Calculated properties

amorphous SiO2/HfO2 with a mixed-oxide dipole layer (75% Sc, 25% Ca) was studied in r²SCAN (remark: a learned potential made the glass), where its Vth change equals -0.310 V, its change in thickness on adding the layer equals 2.13 Å and its (E − E_crystalline oxide) per cation equals -0.036 eV. Within r²SCAN, amorphous SiO2/HfO2 with a mixed-oxide dipole layer (75% Mg, 25% U) (remark: a learned potential made the glass) is found to have a Vth change of -0.294 V, a change in thickness on adding the layer of 2.11 Å and a (E − E_crystalline oxide) per cation of 0.096 eV.